Calculated properties

vitreous Si2N2O, reaction Si-N + NH3 → Si-NH2 + H-N of one molecule with one Si-N bond, a single typical 1.75 Å bond between the attacked Si (bound to 4 N) and the leaving N (bound to 3 Si, angles to the bond 90° and 151°) / rev-vdW-DF2 on r2SCAN+rVV10 geometries (remark: not checked against measurements; a learned potential made the glass; other bonds change too) / energy of the molecule beside the bond before it reacts (relative to the free gas and the empty glass) 0.58 eV
supported Sn_3 cluster on bare AlN(10-10), unreacted on the surface / r2SCAN+rVV10 (remark: this method missed its lab check) / energy of the heaped or upright form less the flat-lying form 1.25 eV
amorphous HfO2 with 6.7 OH per nm², reaction [C4H4N]* + Hf(NMe2)4 → NMe2* + [C4H4N]Hf(NMe2)3 (Hf(NMe2)4 = tetrakis(dimethylamido)hafnium) at a full inhibitor layer of pyrrole (bound by pyrrole + OH* → C4H4N* + H2O; 3.3 per nm²), 1.19 nm² cell, gas at 10 Pa / transition-state theory on ωB97M-V//r2SCAN+rVV10 (remark: not checked against measurements; from a constrained structure, not a true saddle; in the adsorbed product the ligand only bridges to the surface; one patch of a glass that a learned potential made; other bonds change too; the constraint may raise the top; with estimated vibrations) / log10 of the net rate per site in s⁻¹, ignoring competing reactions (150 °C) -11.4 / log10 of the net rate per site in s⁻¹, ignoring competing reactions (250 °C) -10.6 / log10 of the net rate per site in s⁻¹, ignoring competing reactions (350 °C) -10.1
Ge DB backed by three Ge atoms near the Ge(001)/GeO2 interface, interface model 2, 0.2 Å into the Ge from interface 2, total charge 0, reaction: Ge• + H2 → Ge-H + H / r2SCAN+rVV10 + transition-state theory with a kT/h prefactor (remark: one path at one site in one model; the released atom ends up bonded, not free; not checked against measurements) / log10 of the zero-point-corrected forward rate per second (at 125 °C) -2.9 / log10 of the zero-point-corrected forward rate per second (at 400 °C) 3.8 / log10 of the zero-point-corrected reverse rate per second (at 125 °C) -0.6 / log10 of the zero-point-corrected reverse rate per second (at 400 °C) 5.1
reaction Ru(dmpd)2* → Ru(CH3C(CH)CHC(CH2)CH3)(dmpd)* + H* on Ru(0001) precovered with 7.5 NH per nm², 1.59 nm² cell, dmpd: 2,4-dimethylpentadienyl / optB88-vdW//rev-vdW-DF2 (remark: the same calculation in rev-vdW-DF2 missed its lab check on clean surfaces' barriers; the barrier may be too high, as the path starts above the reactants' lowest state) / activation barrier from the adsorbed reactant 0.84 eV / energy of the transition state relative to the gas-phase reactant 0.37 eV
cubic diamond (carbon), point defect Hg_C, net spin moment: 1 μB for charge -1, 0 μB for charge -2 / DFT (r2SCAN) (remark: such energies were too low in their lab check) / vertical emission energy if radiative (electron capture at charge -1) 0.92 eV / vertical photoionization energy (electron release from charge -2) 1.13 eV / vertical emission energy if radiative (hole capture at charge -2) 3.23 eV / vertical photoionization energy (hole release from charge -1) 3.44 eV
gas-phase reaction BH2OCH(CH2N(CH3)2)(CH3) → CH3N(CH3)CH2CHCH2 + BH2OH / CCSD(T)//PBE0-D3(BJ) (remark: not checked against measurements) / reaction enthalpy at 298 K 112.7 kJ/mol
non-crystalline In-Ga oxide of metal composition In:Ga = 1:5, O atom (bonded to 3 Ga; 3.05 Å from the defect) (the higher in coupling of 2 such) at an O vacancy (charge 0; the missing O was bonded to 3 Ga; nearest metals Ga at 1.5 Å, Ga at 1.6 Å, Ga at 2.3 Å, In at 3.1 Å and Ga at 3.4 Å) / HSE06 on r2SCAN geometries (remark: such values missed their lab check; a learned potential made the glass) / quadrupole coupling C_Q of ¹⁷O 7.55 MHz
Si(001)-(2×1) with H on the surrounding sites and one subsurface Ge atom right under the reaction site, reaction SiHCl3(g) → SiHCl2* + Cl* (dissociative adsorption) at the two atoms of one dimer (bare Si and bare Si), cell cross-section 2.36 nm² parallel to the surface / r2SCAN+rVV10 / length of the new Si-Si bond in the product 2.34 Å / length of the new Cl-Si bond in the product 2.08 Å
near-interface V_O, SiO2 on the polar faces of GaN, amorphous SiO2 on GaN(0001) (Ga face), interface no. 1, 0.7 Å from the interface into the SiO2 / TASK (remark: one site in one model; a metastable level in HSE06; the same calculation in HSE06 missed its lab check) / transition level above valence band of GaN (+2/+1) 1.56 eV / transition level above valence band of GaN (+1/0) 1.03 eV
the reactant complex of the gas-phase ligand exchange Ni(CH2CHCH2)Cp + Zn(C2H5)2 → Ni(C2H5)Cp + Zn(CH2CHCH2)(C2H5), singlet / PBE0-D3(BJ)//ωB97X-D3(BJ) (remark: not checked against measurements) / enthalpy at 298 K relative to the separated reactants -20.6 kJ/mol
Ti at the Rh(111)/Ti-terminated TiN(111) coincidence interface, 1 solute per 1.00 nm², 16:13 surface unit cell match, twist angle 13.9°, TiN strain -0.4% and -0.4% / DFT-PBEsol (remark: the same calculation in r2SCAN missed its lab check; an idealized interface, with no sites tried inside the TiN; the conductor would break within itself first) / Rice-Wang change in the work of separation per solute atom (negative if embrittling) (solute on the TiN fracture surface) 3.27 eV
pristine Cu(111), Ge atom (bonded to 3 H, and to 3 Cu of the surface; one of 2 alike) of intact adsorbed Ge2H6, adsorbate coverage of 1.14 per nm² / r2SCAN on r2SCAN+rVV10 geometries (remark: partly dissociated, with a bond stretched by over 18%; at best metastable, as a reacted form is lower) / Bader charge of Ge (ground state) 0.78 e / Bader charge of Ge (with the core hole, counting its charge) 0.64 e / adsorbate's gain of Bader electrons with the core hole (which overstates the charge transfer) 0.90
CoSi (cobalt monosilicide) (space group P213), point defect Ge_Co / RPBE (remark: not checked against measurements; may not be converged with the cell's size) / formation energy relative to that of Ge's most stable site (extreme Co-rich limit, where a native defect costs no energy) 4.67 eV / formation energy relative to that of Ge's most stable site (extreme Si-rich limit, where a native defect costs no energy) 1.22 eV / formation energy relative to that of Ge's most stable site (chemical potentials midway between their two extremes) 2.94 eV
In-Ga-Zn oxide (amorphous, 1:1:2 metal atomic ratio), Zn atom (bonded to 4 O at 1.94 to 2.02 Å) (the lower in coupling of 2 such), pristine, quenched model 1 / DFT (r2SCAN) (remark: such values missed their lab check; a learned potential made the glass) / quadrupole coupling C_Q of ⁶⁷Zn -10.7 MHz / field-gradient asymmetry η 0.74
WAl5 (space group P6322), W excess of 0.2 at.% / RPBE + dilute-defect thermodynamics (remark: the same calculation in r2SCAN missed its lab check on diffusion in compounds; a lower path may exist) / effective activation energy at 300 °C of diffusion by the W antisite-vacancy pair, formation plus migration (in the basal plane) 2.55 eV / effective activation energy at 300 °C of diffusion by the divacancy, formation plus migration (in the basal plane) 7.43 eV
SiF(ads) + H(ads) → HF(ads) + Si(ads) on Si-terminated tetragonal WSi2(112) / optB88-vdW//rev-vdW-DF2 (remark: the same calculation in rev-vdW-DF2 missed its lab check; the surface itself rearranges) / activation barrier from the separately adsorbed reactants 1.98 eV
gaseous SiOF(OH), name: fluoro(hydroxo)oxosilicon / r2SCAN-D4//ωB97X-D3(BJ) (remark: not checked against measurements) / vertical ionization energy 11.43 eV / adiabatic ionization energy 10.85 eV / vertical electron affinity 0.32 eV / adiabatic electron affinity 1.17 eV / anion vertical detachment energy 2.38 eV
gas-phase dissociation GaCl2(SMe)⁻ → GaCl(SMe) + Cl⁻ / ωB97M-V//ωB97X-D3(BJ) (remark: not checked against measurements) / dissociation energy at 0 K 2.13 eV
the aqueous reaction NH3 + Si(OH)(OSiH3)3 → Si(NH2)(OSiH3)3 + H2O, undissociated molecules at 1 mol/L in pure water, no explicit solvent / PBE0-D3(BJ)/SMD//B3LYP-D4 (remark: checked against only a few measurements) / Gibbs energy of reaction at 25 °C 41.9 kJ/mol
In-Ga-Zn oxide (amorphous, 1:3:2 metal atomic ratio), O atom (bonded to 1 In and 2 Ga; 2.86 Å from the defect) at an O vacancy (charge +2; the missing O was bonded to 2 In, 1 Ga and 1 Zn; nearest metals Ga at 2.1 Å, In at 2.3 Å, Zn at 2.5 Å, In at 2.7 Å and Ga at 3.6 Å) / HSE06 on r2SCAN geometries (remark: such values missed their lab check; a learned potential made the glass; includes a lasting rearrangement of the glass) / quadrupole coupling C_Q of ¹⁷O 5.00 MHz
diffusion of the Si vacancy in bulk CoSi2 / RPBE+D4 (remark: the same calculation in r2SCAN missed its lab check) / migration barrier 1.86 eV
neutral Mg atom interacting with a neutral Ir atom in vacuum, spin-polarized (unrestricted), lowest state found / scalar-relativistic r2SCAN / expectation value of S² (0.6 Å apart) 0.94 / expectation value of S² (0.7 Å apart) 2.25 / expectation value of S² (0.8 Å apart) 1.26 / expectation value of S² (0.9 Å apart) 0.77 / expectation value of S² (1 Å apart) 0.76 / expectation value of S² (1.1 Å apart) 0.75
gaseous TaCl4(OSiMe3), name: tetrachloro(trimethylsiloxo)tantalum / binary-encounter-Bethe (BEB) theory on Hartree-Fock orbitals with an ωB97M-V threshold (remark: not checked against measurements; Hartree-Fock's electronic state may differ from DFT's) / total electron-impact ionization cross section at 100 eV 26.8 Å² / total electron-impact ionization cross section at 200 eV 21.2 Å² / total electron-impact ionization cross section at 500 eV 12.4 Å² / total electron-impact ionization cross section at 1000 eV 7.51 Å²